Computed values

r2SCAN+rVV10 predicts that the band of the Si-O stretch of OH bonded to Si (mixed with the bend of OH bonded to Si; motion of the slab's own bonds; one mode per cell) at the reacting site after the step O-HfCl3* + H → O-HfCl2* + HCl (earlier: HfCl4 binds at O-H and loses Cl as HCl) on OH-terminated α-cristobalite SiO2(101) with 4.9 single Si-OH groups per nm² (simulation cell of 1.6 nm²) (remark: the product may have lower forms; less sure, as it couples to atoms that were held) has a relative contribution of the named vibration to the band of 55 %. r2SCAN+rVV10 gives the band of the skeletal bend at C bonded to Ni, O and Rh (mixed with the antisymmetric Ni-C stretch of C bonded to Ni, O and Rh; the lower in wavenumber of 2 such; one mode per cell) at the reacting site after the step Ni(CO)4 → Ni(CO)3* + CO* on bare Rh(111) (1.0 nm² cell) (remark: the product may have lower forms) a relative contribution of the named vibration to the band of 37 %. r2SCAN+rVV10 predicts that the band of the bend of IrH bonded to 9 Ir (mixed with the skeletal bend at CH bonded to two C and Ir; the lower in wavenumber of 2 such; one mode per cell) at the reacting site before the step C5H5* + H* → CpH (earlier: CpH dissociates at a bond to H) on bare Ir(111) (1.0 nm² cell) has a relative contribution of the named vibration to the band of 60 %. r2SCAN+rVV10 gives the band of the skeletal bend at W bonded to five F and three Ru (mixed with the Ru-F stretch of F bonded to Ru and W; the higher in wavenumber of 2 such; one mode per cell) at the reacting site after the step WF6 → WF5* + F* on bare ruthenium (0001) substrate (simulation cell of 1.0 nm²) (remark: the product may have lower forms) a relative contribution of the named vibration to the band of 46 %. r2SCAN+rVV10 predicts that the band of the twist of NH2 bonded to Hf and Si (mixed with the rock of NH2 bonded to Hf and Si; the lower in wavenumber of 2 such; 2 modes per cell) at the reacting site after the step N-HfCl3* + N2H4 → N-HfCl2(NHNH2)* + HCl (earlier: HfCl4 binds at N-H and loses Cl as HCl) on β-Si3N4(0001) surface terminated with 6.0 NH2 and 6.0 NH per nm² (simulation cell of 1.5 nm²) (remark: the product may have lower forms) has a relative contribution of the named vibration to the band of 57 %. r2SCAN+rVV10 gives the band of the bend of OH bonded to Hf and Si (mixed with the rock of CH3 bonded to N; the lower in wavenumber of 2 such; one mode per cell) at the reacting site after the step O-H* + Hf(NMe2)4 → O-Hf(NMe2)3* + HNMe2 on OH-functionalized 4H-SiC(0001) with one group per top-layer Si atom (simulation cell of 1.0 nm²) (remark: an idealized termination; the product may have lower forms) a relative contribution of the named vibration to the band of 62 %. r2SCAN+rVV10 gives the band of the rock of GeH3 bonded to Ge (mixed with the rock of GeH3 bonded to Si; 2 modes per cell) at the reacting site after the step Ge2H6(g) → GeH3* + GeH3* (at the two atoms of one dimer (bare Si and bare Ge)) on H/Si(001)-(2×1) (fully covered apart from the reacting sites) (simulation cell of 2.4 nm²) (remark: the product may have lower forms) a relative contribution of the named vibration to the band of 69 %. r2SCAN+rVV10 gives the band of the bend of CH bonded to two C and O (mixed with the C-C stretch of CH3 bonded to C; the lower in wavenumber of 2 such; one mode per cell) at the reacting site after the step AlMe2(OiPr) → AlMe(OiPr)* + Me* on bare molybdenum (110) substrate (simulation cell of 1.1 nm²) (remark: the product may have lower forms) a relative contribution of the named vibration to the band of 57 %. r2SCAN+rVV10 predicts that the band of the torsion of CH3 bonded to C (mixed with the skeletal bend at N bonded to two C and Si; one mode per cell) at the reacting site before the step O-SiH2(NEt2)* + H2O → O-SiH2(OH)* + HNEt2 (earlier: SiH2(NEt2)2 binds at O-H and loses NEt2 as HNEt2) on amorphous InGaZnO4 with 6.9 OH/nm² (simulation cell of 1.2 nm²) (remark: one small patch, and a learned potential made the glass) has a relative contribution of the named vibration to the band of 37 %.